According to r2SCAN meta-GGA, Mg7SnO8 [R-3m] has a hole effective mass (harmonic mean over directions) of 0.995 m0. At the HSE06 hybrid DFT level, ordered In₀.₅Al₀.₅Te [Cm] (under uniaxial strain of +1.5% in the [100] direction) shows an a-axis length of 7.001 Å, a cell length b of 12.58 Å, a lattice parameter c of 6.864 Å, a mass per unit volume of 5.043 g cm⁻³, an average distance from each atom to its closest neighbor of 2.774 Å and a d_min(In–first shell) of 3.246 Å. According to HSE06 hybrid DFT, PbRuO3 [Pnma] (at 2 GPa) has a near-Fermi-level density of states (DOS, window half-width ≈ 0.4 eV) of 0.163 states/eV per atom, a spin polarization around the Fermi energy of -98.32 % and a largest local spin magnetic moment μ_spin of 1.229 μ_B. According to AM05, CuGeF4 [C2/c] (at 9 GPa) has a largest local spin magnetic moment μ_spin of 0.626 μ_B. According to DFT (PBEsol), Sr₃NbFe₂O₉ [P3̄m1] has a total magnetic moment per atom of 0.45 μ_B/atom. At the OFR2 level, MoAl5 [R-3c] (remark: doubtful: it includes the strain energy of another functional's geometry) shows an E_form of -0.24 eV atom⁻¹. According to MACE-MPA-0 (machine-learned potential), Cu₂HgGeS₄ [Ama2] has a highest Gamma-point phonon wavenumber of the calculated cell of 321.8 cm^-1 and an energy relative to the I4̄2m ordering of 89.57 meV atom⁻¹. According to DFT-LDA, GeHfO₃ [Pm3̄m] (12 GPa) (remark: doubtful) has a hole effective mass (harmonic mean over directions) of 1.579 m0. At the DFT (PBEsol) level, Sb₄Te₄Se₃S [P1] (under uniaxial strain of -1% in the [010] direction) shows a distance from Se to its farthest first-shell neighbor of 2.907 Å and a mean transverse strain ε_trans of 0.197 %. At the r2SCAN meta-GGA level, Y₃GeS₂ [C2/c] (cell parameters taken from La₃GeS₂) shows a near-Fermi-level density of states (DOS, window half-width ≈ 0.4 eV) of 0.330 states/eV per atom. At the r2SCAN meta-GGA level, V7Ag [Im-3m] shows a bulk modulus B0 of 188 GPa. At the DFT-LDA level, Fe₅Pb [P3̄m1] (without spin polarization) shows a near-Fermi-level density of states (DOS, window half-width ≈ 0.2 eV) of 1.892 states/eV per atom. At the HSE06 hybrid DFT level, SrPb₃V₂O₈ [Amm2] (cell parameters taken from Ba₃SrV₂O₈) shows a total magnetic moment per atom of 0.14 μ_B/atom. According to rev-vdW-DF2, NbAl₈ [I4/mmm] has a near-Fermi-level density of states (DOS, window half-width ≈ 0.2 eV) of 0.599 states/eV per atom. At the PET-MAD-S 1.6+D3(BJ) (machine-learned potential) level, H₃CdSCl₃ [Pm] shows a bulk modulus B0 of 36 GPa. According to r2SCAN meta-GGA, CrPd₂ [P2₁/m] ((001) biaxial strain, ε = -2.4%) has a total magnetic moment per atom of 0.00 μ_B/atom. At the revTPSS level, Sr6TaO8 [Fm-3m] (-3% biaxial strain in the (001) plane, other dimensions held) shows a near-Fermi-level density of states (DOS, window half-width ≈ 0.4 eV) of 0.312 states/eV per atom. According to DFT (PBEsol), Sc₅TiZn₆ [Immm] (remark: without LO-TO splitting) has a highest Γ-point phonon frequency of 246 cm^-1. At the LDA (VWN) level, MgSn₃ [Pm3̄m] (cell parameters taken from LaSn₃) (remark: doubtful) shows a near-Fermi-level density of states (DOS, window half-width ≈ 0.2 eV) of 0.553 states/eV per atom and a mean magnitude of the group velocity on the Fermi surface of 7.518 10⁵ m/s. According to DFT (PBEsol), Cu₂GaAlO₄ [P3̄m1] ((0001) biaxial strain, ε = +0.8%) has a V/N of 10.5 Å³ per atom. At the r2SCAN+D3(BJ) level, C11H20N2S3 [P1] (remark: doubtful) shows a hole effective mass (harmonic mean over directions) of 5.952 m0. According to PBEsol+DMFT, Mn₂Rh₃Sb [P3̄m1] has a calculated VBM–CBM gap of 0.00 eV. At the HISS level, Ti₆MoCu [Pmmm] shows a calculated VBM–CBM gap of 0.00 eV. At the SevenNet-l3i5 (machine-learned potential) level, Sm₆TaO₁₂ [R3̄] shows a lowest optical-branch frequency at the BZ center (negative for an imaginary mode) of 82.29 cm^-1. At the HSE12s level, Au4Zn4Ge [I4/mmm] shows a calculated VBM–CBM gap of 0.00 eV. According to DFT-LDA, Al [Pm3̄n] has a near-Fermi-level density of states (DOS, window half-width ≈ 0.2 eV) of 0.391 states/eV per atom. At the r2SCAN meta-GGA level, Pt₂Si₃ [P6₃/mmc] shows a V/N of 15.9 Å³ per atom. According to r2SCAN+rVV10, Ta5WCo4 [P4/mmm] has a calculated VBM–CBM gap of 0.00 eV. According to HSE06+D3(BJ), C₁₈H₁₀Te₄ [P1̄] (3 GPa) has a V/N of 10.9 Å³ per atom. At the MACE-MPA-0 (machine-learned potential) level, Nb₄GaTe₈ [F4̄3m] shows a bulk modulus B0 of 55 GPa. According to DFT (PBEsol), VGe2 [P6222] (+2% biaxial strain in the (0001) plane) (remark: doubtful: the average over energy may be far from the value at the Fermi level itself, and can even change the other way) has a near-Fermi-level density of states (DOS, window half-width ≈ 0.2 eV) of 0.608 states/eV per atom. At the PET-OMAD-S (machine-learned potential) level, Pb3Cd2Sn3S8 [Cm] (remark: without LO-TO splitting) shows a highest Γ-point phonon frequency of 236 cm^-1.